First-principles data

According to r2SCAN meta-GGA, an O atom (bonded to 1 In, 1 Ga and 1 Zn; 3.74 Å from the defect) at an O vacancy (charge +2; the missing O was bonded to 2 In, 1 Ga and 1 Zn; nearest metals Zn at 2.2 Å, In at 2.5 Å, In at 2.6 Å, Ga at 3.0 Å and Ga at 3.3 Å) in low-density a-InGaZnO4 model with ρ = 5.53 g·cm⁻³ (remark: such values missed their lab check; a learned potential made the glass; includes a lasting rearrangement of the glass) has a quadrupole coupling C_Q of ¹⁷O of 5.67 MHz and a field-gradient asymmetry η of 0.57.
At the LAK on r2SCAN geometries level, an O atom (bonded to 4 In; 3.34 Å from the defect) at an O vacancy holding one H (charge +1; as H on metal; the missing O was bonded to 3 In; nearest metals In at 1.9 Å, In at 2.2 Å, In at 2.8 Å, In at 3.3 Å and In at 3.6 Å) in amorphous oxide with a metal composition of In:Ga:Zn = 10:1:1 (remark: such values missed their lab check; a learned potential made the glass; the sign means little, as η is near 1) shows a quadrupole coupling C_Q of ¹⁷O of -2.05 MHz.
At the HSE06 on r2SCAN geometries level, an O atom (bonded to 1 In and 2 Ga; to 3 Ga without the defect; 1.52 Å from the defect) at an O vacancy (charge +2; the missing O was bonded to 1 In and 2 Ga; nearest metals Ga at 1.7 Å, Ga at 1.8 Å, In at 2.1 Å, Ga at 3.0 Å and Ga at 3.2 Å) in amorphous In-Ga oxide (In:Ga = 1:1) (remark: such values missed their lab check; a learned potential made the glass) shows a quadrupole coupling C_Q of ¹⁷O of 4.20 MHz.
At the r2SCAN with semicore states level, an O atom (bonded to 1 In and 3 Zn at 1.96 to 2.27 Å) in amorphous oxide with a metal composition of In:Ga:Zn = 1:1:4 (undefected host, quenched structure no. 3) (remark: such values missed their lab check; a learned potential made the glass; the sign means little, as η is near 1) shows a quadrupole coupling C_Q of ¹⁷O of -2.69 MHz.
According to LAK on r2SCAN geometries, an O atom (bonded to 4 In; 3.01 Å from the defect) at an O vacancy holding one H (charge -1; as H on metal; the missing O was bonded to 3 In; nearest metals In at 1.4 Å, In at 1.9 Å, In at 2.3 Å, In at 3.1 Å and In at 3.8 Å) in amorphous In2O3 (remark: such values missed their lab check; a learned potential made the glass; metals trap two of the electrons, and in HSE06 such forms are almost never as stable as charge +1) has a quadrupole coupling C_Q of ¹⁷O of -1.02 MHz.
According to HSE06 on r2SCAN geometries, an O atom (bonded to 3 In and 1 Zn; 2.14 Å from the defect) at interstitial H (charge -1; as a hydroxyl; nearest metals Zn at 2.3 Å, Zn at 2.3 Å, Zn at 2.5 Å, In at 2.7 Å and In at 3.1 Å) in amorphous oxide with a metal composition of In:Ga:Zn = 4:2:3 (remark: such values missed their lab check; a learned potential made the glass; it may ionize in a larger cell; metals trap two of the electrons, and in HSE06 such forms are almost never as stable as charge +1) has a quadrupole coupling C_Q of ¹⁷O of 2.16 MHz.
At the HSE06 on r2SCAN geometries level, an O atom (bonded to 2 In, 1 Ga and 1 Zn; 3.68 Å from the defect) at interstitial H (charge +1; as a hydroxyl; nearest metals Zn at 2.5 Å, In at 2.5 Å, Ga at 2.5 Å, Zn at 2.6 Å and In at 2.7 Å) in amorphous oxide with a metal composition of In:Ga:Zn = 1:3:2 (remark: such values missed their lab check; a learned potential made the glass) shows a quadrupole coupling C_Q of ¹⁷O of -3.03 MHz.
At the HSE06 on r2SCAN geometries level, an O atom (bonded to 1 Ga and 3 Zn; 2.99 Å from the defect) at an O vacancy (charge 0; the missing O was bonded to 2 Ga and 1 Zn; nearest metals Ga at 1.4 Å, Ga at 1.6 Å, Zn at 1.7 Å, Zn at 3.3 Å and Zn at 3.4 Å) in gallium zinc oxide (amorphous, 1 Ga per 5 Zn) (remark: such values missed their lab check; a learned potential made the glass; the sign means little, as η is near 1) shows a quadrupole coupling C_Q of ¹⁷O of -1.86 MHz.
According to HSE06 on r2SCAN geometries, an O atom (bonded to 3 Ga; 2.89 Å from the defect) at interstitial H (charge -1; as a hydroxyl; nearest metals Ga at 2.5 Å, Ga at 2.5 Å, Ga at 2.8 Å, Ga at 3.0 Å and Ga at 3.0 Å) in amorphous Ga2O3 (remark: such values missed their lab check; a learned potential made the glass; metals trap two of the electrons, and in HSE06 such forms are almost never as stable as charge +1; includes a lasting rearrangement of the glass; the sign means little, as η is near 1) has a quadrupole coupling C_Q of ¹⁷O of 5.14 MHz.
At the r2SCAN meta-GGA level, an O atom (bonded to 4 In; 3.01 Å from the defect) at an O vacancy holding one H (charge -1; as H on metal; the missing O was bonded to 3 In and 1 Zn; nearest metals In at 1.7 Å, In at 2.3 Å, In at 2.5 Å, In at 2.5 Å and Zn at 3.5 Å) in indium zinc oxide (amorphous, 1 In per 1 Zn) (remark: such values missed their lab check; a learned potential made the glass; it may ionize in a larger cell; metals trap two of the electrons, and in HSE06 such forms are almost never as stable as charge +1) shows a quadrupole coupling C_Q of ¹⁷O of 1.71 MHz and a field-gradient asymmetry η of 0.64.
At the LAK on r2SCAN geometries level, an O atom (bonded to 2 In and 1 Zn; 3.79 Å from the defect) at an O vacancy holding one H (charge +1; as H on metal; the missing O was bonded to 1 In, 2 Ga and 1 Zn; nearest metals Ga at 1.8 Å, Zn at 2.0 Å, Ga at 2.3 Å, In at 2.6 Å and In at 3.3 Å) in amorphous oxide with a metal composition of In:Ga:Zn = 2:1:3 (remark: such values missed their lab check; a learned potential made the glass) shows a quadrupole coupling C_Q of ¹⁷O of -4.26 MHz.
According to LAK on r2SCAN geometries, an O atom (bonded to 3 In and 1 Zn at 2.08 to 2.22 Å) in amorphous oxide with a metal composition of In:Ga:Zn = 4:1:1 (undefected host, quenched structure no. 3) (remark: such values missed their lab check; a learned potential made the glass) has a quadrupole coupling C_Q of ¹⁷O of -2.56 MHz.
According to r2SCAN meta-GGA, an O atom (bonded to 1 In, 1 Ga and 1 Zn; 2.72 Å from the defect) at an O vacancy holding one H (charge -1; as H on metal; the missing O was bonded to 3 In and 1 Zn; nearest metals In at 1.7 Å, In at 2.1 Å, In at 2.5 Å, In at 2.7 Å and Zn at 3.7 Å) in amorphous oxide with a metal composition of In:Ga:Zn = 3:1:2 (remark: such values missed their lab check; a learned potential made the glass; it may ionize in a larger cell; metals trap two of the electrons, and in HSE06 such forms are almost never as stable as charge +1) has a quadrupole coupling C_Q of ¹⁷O of 5.53 MHz and a field-gradient asymmetry η of 0.72.
According to LAK on r2SCAN geometries, an O atom (bonded to 3 In at 2.06 to 2.14 Å) in amorphous In-Ga oxide (In:Ga = 3:1) (defect-free, quenched sample 2) (remark: such values missed their lab check; a learned potential made the glass) has a quadrupole coupling C_Q of ¹⁷O of -2.72 MHz.
At the LAK on r2SCAN geometries level, an O atom (bonded to 4 Zn; 2.92 Å from the defect) at interstitial H (charge -1; as H on metal; nearest metals Zn at 1.7 Å, Zn at 1.7 Å, Zn at 2.5 Å, Zn at 2.7 Å and Zn at 2.8 Å) in indium zinc oxide (amorphous, 1 In per 3 Zn) (remark: such values missed their lab check; a learned potential made the glass; usually not the lowest form at this charge) shows a quadrupole coupling C_Q of ¹⁷O of 3.01 MHz.
According to LAK on r2SCAN geometries, an O atom (bonded to 1 In, 1 Ga and 2 Zn; 3.54 Å from the defect) at an O vacancy holding two H (charge +2; as one H on metal and a hydroxyl; the missing O was bonded to 2 In and 2 Zn; nearest metals Zn at 1.8 Å, In at 2.1 Å, In at 2.4 Å, Zn at 3.0 Å and Ga at 3.4 Å) in amorphous oxide with a metal composition of In:Ga:Zn = 1:1:2 (remark: such values missed their lab check; a learned potential made the glass; the sign means little, as η is near 1) has a quadrupole coupling C_Q of ¹⁷O of 3.33 MHz.
According to r2SCAN meta-GGA, an O atom (bonded to 2 In and 1 Ga; to 3 In and 1 Ga without the defect; 2.65 Å from the defect) at an O vacancy (charge +2; the missing O was bonded to 3 In and 1 Ga; nearest metals Ga at 2.1 Å, In at 2.3 Å, In at 2.4 Å, In at 2.8 Å and Zn at 2.9 Å) in amorphous In-Ga-Zn oxide (In:Ga:Zn = 3:2:1) (remark: such values missed their lab check; a learned potential made the glass; includes a lasting rearrangement of the glass) has a quadrupole coupling C_Q of ¹⁷O of 4.96 MHz and a field-gradient asymmetry η of 0.70.
At the HSE06 on r2SCAN geometries level, an O atom (bonded to 4 In; 2.92 Å from the defect) at an O vacancy holding two H (charge 0; as two H on metals; the missing O was bonded to 3 In; nearest metals In at 2.0 Å, In at 2.1 Å, In at 2.3 Å, In at 2.8 Å and In at 3.3 Å) in indium zinc oxide (amorphous, 5 In per 1 Zn) (remark: such values missed their lab check; a learned potential made the glass; the sign means little, as η is near 1) shows a quadrupole coupling C_Q of ¹⁷O of 1.36 MHz.
According to HSE06 on r2SCAN geometries, an O atom (bonded to 2 In, 1 Ga and 1 Zn; 3.55 Å from the defect) at interstitial H (charge +1; as a hydroxyl; nearest metals Ga at 2.3 Å, Ga at 2.3 Å, Zn at 2.7 Å, In at 2.8 Å and Zn at 3.0 Å) in amorphous oxide with a metal composition of In:Ga:Zn = 2:1:2 (remark: such values missed their lab check; a learned potential made the glass) has a quadrupole coupling C_Q of ¹⁷O of 2.86 MHz.
At the LAK on r2SCAN geometries level, an O atom (bonded to 3 In and 1 Ga; 3.36 Å from the defect) at an O vacancy (charge 0; the missing O was bonded to 3 In and 1 Zn; nearest metals Zn at 1.8 Å, In at 1.9 Å, In at 2.1 Å, In at 2.2 Å and In at 3.6 Å) in amorphous oxide with a metal composition of In:Ga:Zn = 2:1:1 (remark: such values missed their lab check; a learned potential made the glass; includes a lasting rearrangement of the glass) shows a quadrupole coupling C_Q of ¹⁷O of -2.58 MHz.
At the LAK on r2SCAN geometries level, an O atom (bonded to 2 In and 2 Zn; 3.67 Å from the defect) at interstitial H (charge -1; as H on metal; nearest metals Zn at 1.6 Å, In at 2.1 Å, In at 3.1 Å, In at 3.6 Å and Zn at 3.6 Å) in indium zinc oxide (amorphous, 2 In per 1 Zn) (remark: such values missed their lab check; a learned potential made the glass; usually not the lowest form at this charge) shows a quadrupole coupling C_Q of ¹⁷O of 2.50 MHz.
At the LAK on r2SCAN geometries level, an O atom (bonded to 2 In and 2 Zn; 3.17 Å from the defect) at interstitial H (charge -1; as H on metal; nearest metals Zn at 1.7 Å, In at 1.9 Å, In at 2.9 Å, Zn at 3.1 Å and In at 3.5 Å) in amorphous In-Ga-Zn oxide (In:Ga:Zn = 5:1:3) (remark: such values missed their lab check; a learned potential made the glass; usually not the lowest form at this charge; includes a lasting rearrangement of the glass) shows a quadrupole coupling C_Q of ¹⁷O of 2.12 MHz.
According to LAK on r2SCAN geometries, an O atom (neighbours Zn at 1.95 Å (which has 4 O), Zn at 1.98 Å (4 O), Zn at 2.09 Å (3 O), Zn at 2.09 Å (5 O); 2.67 Å from the defect) at interstitial H (charge -1; as H on metal; nearest metals Zn at 1.7 Å, Zn at 1.8 Å, Zn at 1.9 Å, Ga at 3.1 Å and Ga at 3.5 Å) in gallium zinc oxide (amorphous, 2 Ga per 1 Zn) (remark: such values missed their lab check; a learned potential made the glass; usually not the lowest form at this charge; includes a lasting rearrangement of the glass) has a quadrupole coupling C_Q of ¹⁷O of 2.85 MHz and a field-gradient asymmetry η of 0.52.
According to HSE06 on r2SCAN geometries, an O atom (bonded to 1 In, 1 Ga and 1 Zn; 1.67 Å from the defect) at interstitial H (charge +1; as a hydroxyl; nearest metals Ga at 2.3 Å, Ga at 2.4 Å, Ga at 2.6 Å, Zn at 2.7 Å and In at 2.7 Å) in amorphous oxide with a metal composition of In:Ga:Zn = 2:2:1 (remark: such values missed their lab check; a learned potential made the glass) has a quadrupole coupling C_Q of ¹⁷O of 4.50 MHz.
At the r2SCAN with semicore states level, an O atom (bonded to 2 Ga and 1 Zn at 1.84 to 1.95 Å) (the higher in coupling of 2 such) in gallium zinc oxide (amorphous, 1 Ga per 1 Zn) (undefected host, quenched structure no. 2) (remark: such values missed their lab check; a learned potential made the glass) shows a quadrupole coupling C_Q of ¹⁷O of 5.88 MHz.